DFT results

fcc Cu(100) deposited on orthorhombic Pd3S(001), coincidence cell 4 was studied in r2SCAN+rVV10, where its work of separation per unit area equals 2.90 J m⁻², its minimum atom–atom distance between film and substrate equals 2.50 Å and its contact potential difference Φ(Cu) − Φ(Pd3S) equals -0.277 eV.

orthorhombic PdSi(011) deposited on tetragonal Sr2TiO4(001) was studied in r2SCAN+rVV10 (remark: this method failed a lab check: work of separation), where its work of separation per unit area equals 1.40 J m⁻².